Simulation summary

compound; symmetry; case; method; result
Ru2GeSb; Pmc21; 121Sb Mössbauer spectrum; r2SCAN meta-GGA; "isomer shift against InSb (Sb) 2.00 mm/s; quadrupole coupling (Sb) 7.34 mm/s; field gradient Vzz (Sb) -16.8 ×10²¹ V/m²; field gradient's asymmetry (Sb) 0.84"
HfZn2Ge2; Cmcm, #63; -; r2SCAN meta-GGA; "plasma frequency 3.89 eV; rms Fermi velocity 5.61 ×10⁵ m/s; resistivity times mean free path 20.2 ×10⁻¹⁶ Ω m²; lowest plasma frequency 3.02 eV; highest plasma frequency 4.27 eV; resistivity times mean free path along best axis 17.1 ×10⁻¹⁶ Ω m²"
Mg8Pd; I4/mmm, #139; -; r2SCAN meta-GGA; "plasma frequency 5.78 eV; rms Fermi velocity 9.53 ×10⁵ m/s; resistivity times mean free path 15.4 ×10⁻¹⁶ Ω m²; lowest plasma frequency 5.40 eV; highest plasma frequency 5.96 eV; resistivity times mean free path along best axis 15.1 ×10⁻¹⁶ Ω m²"
BaRh2Sn; P63/mmc, #194; -; r2SCAN meta-GGA; "states at the Fermi level per eV per atom of its element (Ba 5d) 0.17; states at the Fermi level per eV per atom of its element (Rh 4d) 0.84; states at the Fermi level per eV per atom of its element (Sn 5s) 0.030; states at the Fermi level per eV per atom of its element (Sn 5p) 0.51"